DFT results

free-standing (100) slab of tetragonal (P42/nmc) HfO$_{2}$ with 3 cation layers, bare slab, Miller indices for a 3.6 × 3.6 × 5.2 Å cell
functional: LDA on r2SCAN+rVV10 geometries
remark: not checked against measurements
energy of the crystal that it was cut from relative to the bulk monoclinic (P21/c) phase: 114.6 meV per cation

dried a-SiO$_{2}$ surface (strained, exposed Si, 1.4 free OH nm⁻²), band of the umbrella of CH3 bonded to Si (3 modes per cell) at the reacting site after the step O-H* + SiMe3(NMe2) → O-SiMe3* + HNMe2, simulation cell of 1.5 nm²
functional: r2SCAN+rVV10
remark: such values missed their lab check in r2SCAN+rVV10; one small patch, and a learned potential made the glass; the product may have lower forms
harmonic wavenumber (intensity-weighted mean): 1268 cm-1
harmonic wavenumber with D in place of H: 1008 cm-1

Ta (Im$\bar{3}$m), (100) biaxial tension, equal in-plane strains, zero out-of-plane normal stress
functional: RPBE
mean in-plane true stress (at 0.8% biaxial strain): 1.63 GPa
mean in-plane true stress (at 2% biaxial strain): 3.95 GPa
mean in-plane true stress (at 3% biaxial strain): 5.49 GPa
mean in-plane true stress (at 3.5% biaxial strain): 5.95 GPa
mean in-plane true stress (at 4% biaxial strain): 5.87 GPa
mean in-plane true stress (at 4.5% biaxial strain): 5.65 GPa

SiGe (F$\bar{4}$3m), Ge recoil, E$_{PKA}$ = 22.6 eV, one run, T = 0 K, 144 atoms, CN = 4 (Si), initial velocity along [-0.2 -1 -0.57], 29° off the PKA→bonded neighbor vector, impact parameter b = 1.2 Å to Si 2.1 Å ahead
functional: r2SCAN molecular dynamics
time of the highest potential energy: 148.6 fs
distance of the struck atom from its site (at the highest potential energy): 3.65 Å
closest Ge-Ge approach in the cell: 2.02 Å
closest Ge-Si approach in the cell: 1.79 Å
closest Si-Si approach in the cell: 2.26 Å

SiCl adsorbed on Ni/Si-terminated NiSi(010) (axes b < a < c)
functional: rev-vdW-DF2
shortest bond from adsorbate Si to surface Ni: 2.28 Å
shortest bond from adsorbate Si to surface Si: 2.40 Å
Si-Cl bond length within the adsorbate: 2.08 Å

NH on Se's site in free-standing monolayer 2H-WSe2
functional: HSE
most stable charge with Fermi level in mid gap: 0.00 e
only stable charge: 0.00 e

rhombohedral AlF$_{3}$, point defect Zn$_{\mathrm{i}}$
functional: G0W0@r2SCAN + r2SCAN relaxation energies
remark: a lower state may be missing; an unsure finite-size correction; the host's gap may be too narrow; not converged with the cell's size; not checked against measurements
transition level above valence band (+2/+1): 8.44 eV

the gas-phase dissociative ionization e⁻ + SiH2 → SiH + H⁺ + 2 e⁻
functional: r2SCAN-D4//ωB97X-D3(BJ)
remark: not checked against measurements
thermochemical threshold energy at 0 K: 16.72 eV

corundum (Al$_{2}$O$_{3}$), C$_{\mathrm{Al}}$–O$_{\mathrm{i}}$ complex, charge 0, spin 1/2, about C1 symmetry, nucleus: Al with 6 O at 1.80 to 2.02 Å, 1.86 Å from the atom with the most spin
functional: r2SCAN on HSE06 geometries
remark: this charge is never the stable one; the sign means little, as η is near 1
quadrupole coupling eQVzz/h of ²⁷Al: 7.51 MHz

a shorted capacitor of polar (Pca21) Hf0.5Zr0.5O2 (001) between Ti-ended TiN(111) electrodes, 8 cation planes thick, ordered alloy, rock-salt TiN strained to fit the film, abrupt single-domain model, polarization counted from cubic fluorite, with 1/2 N added for each outermost cation at its top interface, at the bottom electrode
functional: PBEsol with a finer k-mesh on r2SCAN+rVV10 geometries
remark: the same calculation in r2SCAN+rVV10 missed its lab check; a band edge is near the Fermi level in r2SCAN+rVV10, so carriers may spill into the film; includes any change in the interface's bonding
change in the electron barrier on polarization switching (pointing away from the electrode minus toward it): 0.28 eV

bare Ru(0001), O atom (in C5H7O2; bonded to C, and to Ru of the surface; O-C 1.31 Å, O-surface Ru 2.03 Å) of the adsorbed product of the step Cu(acac)2 → Cu(acac)* + acac*, coverage 0.99 per nm²
functional: r2SCAN on r2SCAN+rVV10 geometries
remark: the product may have lower forms
Bader charge of O (ground state): -1.10 e
Bader charge of O (with the core hole, counting its charge): -0.70 e
adsorbate's gain of Bader electrons with the core hole (which overstates the charge transfer): 0.78

AlN (wurtzite), Mg content 16.7% and Si content 16.7% of cation sites, (0001) film, 0% biaxial strain, one Al$_{32}$Mg$_{8}$Si$_{8}$N$_{48}$ SQS, single-domain
functional: GGA-PBEsol
remark: not checked against measurements
piezoelectric constant e33: 1.51 C/m²
piezoelectric constant e31: -0.61 C/m²
piezoelectric constant e15: -0.34 C/m²
piezoelectric constant e31,f of a clamped film: -1.10 C/m²